{"compound": "hexagonal C2 Ge1 V4 Zn1(11-20) surface", "space_group": "P-6m2", "system": "5.9 Å thick layer", "method": "LDA", "mean density of states in a window of roughly ±0.2 eV centred on EF [states/eV per atom]": 0.885}
{"compound": "tetragonal Hf1 Pd2 Pt1(100) surface", "space_group": "I4/mmm", "system": "9.9 Å thick layer", "method": "PBEsol", "mean density of states in a window of roughly ±0.2 eV centred on EF [states/eV per atom]": 0.388}
{"compound": "Al2 Ni1", "system": "(100)-oriented slab, approx. thickness: 13 Å, orientation: {111} (parent cubic basis), substitution: Ga for outermost Al", "method": "LDA", "remark": "doubtful", "mean density of states in a window of roughly ±0.2 eV centred on EF [states/eV per atom]": 0.555}
{"compound": "monoclinic S1 Se1 Te2 Zr2", "space_group": "Pm", "method": "r²SCAN+rVV10+SOC", "mean density of states in a window of roughly ±0.2 eV centred on EF [states/eV per atom]": 0.150}
{"compound": "tetragonal Ti1 Zn3 Zr2(101) surface", "space_group": "P4/mmm", "system": "9.2 Å thick layer", "method": "HSE06", "mean density of states in a window of roughly ±0.2 eV centred on EF [states/eV per atom]": 0.656}
{"compound": "Au3Ag", "space_group": "I4/mmm", "method": "PBEsol", "mean density of states in a window of roughly ±0.2 eV centred on EF [states/eV per atom]": 0.273, "avg. Fermi velocity vF [10⁵ m/s]": 12.22}
{"compound": "MgSc3Fe2", "space_group": "P4/mmm", "method": "HSE06", "mean density of states in a window of roughly ±0.2 eV centred on EF [states/eV per atom]": 0.554}
{"compound": "MnFeAl2", "system": "(110) film, about 8 Å thick", "method": "r2SCAN", "remark": "doubtful", "mean density of states in a window of roughly ±0.2 eV centred on EF [states/eV per atom]": 0.522, "spin polarization around the Fermi energy [%]": -27.95, "largest single-site spin moment (m_max) [μB]": 3.440}
{"compound": "tetragonal Co1 Pt2(110) surface", "space_group": "I4/mmm", "system": "3.8 Å thick layer", "method": "LDA+SOC", "mean density of states in a window of roughly ±0.2 eV centred on EF [states/eV per atom]": 1.688, "largest single-site spin moment (m_max) [μB]": 1.929, "maximum magnitude of the site-projected orbital moment [μB]": 0.107}
{"compound": "CaY2O2", "space_group": "I4/mmm", "method": "PBEsol", "mean density of states in a window of roughly ±0.2 eV centred on EF [states/eV per atom]": 0.657, "G_VRH [GPa]": 23.74, "VRH Young's modulus [GPa]": 59.95, "elastic constant C11 [GPa]": 103.3, "elastic constant C12 [GPa]": 23.30, "elastic constant C13 [GPa]": 20.49}
{"compound": "monoclinic Au3 Ga1 Sn1(001) surface", "space_group": "P2₁/m", "system": "8.6 Å thick layer", "method": "GAM", "mean density of states in a window of roughly ±0.2 eV centred on EF [states/eV per atom]": 0.416}
{"compound": "tetragonal Fe1 Rh1 Se2", "space_group": "P-4m2", "system": "2D sheet, 3L", "method": "r²SCAN+rVV10", "mean density of states in a window of roughly ±0.2 eV centred on EF [states/eV per atom]": 0.412}